Simulation summary

Task: estimate the rev-vdW-DF2 result for an ordered monolayer of the sulfonic acid C4H10O3S (R-SO3H → RSO3* + H*, R = butyl, H* on a surface anion) on pristine AlN(10-10) (remark: not checked against measurements; a small difference, which magnifies errors).
Answer: reaction energy per additional molecule as coverage goes from 2.59 to 3.24 nm⁻² (negative if favourable) -5.5 eV and reaction energy per additional molecule as coverage goes from 3.24 to 4.32 nm⁻² (negative if favourable) -2.6 eV

Task: estimate the r²SCAN+rVV10 on rev-vdW-DF2 geometries result for an ordered monolayer of the alcohol C8H18O (R-OH → RO* + ½ H2, R = octyl) on unmodified tantalum (110) (remark: not checked against measurements; a small difference, which magnifies errors).
Answer: reaction energy per additional molecule as coverage goes from 3.72 to 4.35 nm⁻² (negative if favourable) -2.8 eV and reaction energy per additional molecule as coverage goes from 4.35 to 5.21 nm⁻² (negative if favourable) -2.2 eV